First-principles data

r2SCAN run on Ga6N3P2As (Pm) finished: formation energy per atom = -0.35 eV/atom
revTPSS run on LaYMgGa (P4mm) finished: density of states N(E) averaged over approximately EF ± 0.4 eV = 0.814 states/eV per atom
LDA run on Li2LaYCu4P4 (P-3m1), periodic 1/1 multilayer finished: density of states N(E) averaged over approximately EF ± 0.4 eV = 0.105 states/eV per atom
r²SCAN+D3(BJ)-ATM+SOC run on ordered Mo1.5W1.5Si (R32), periodic 1/1 multilayer finished: formation energy per atom = -0.20 eV/atom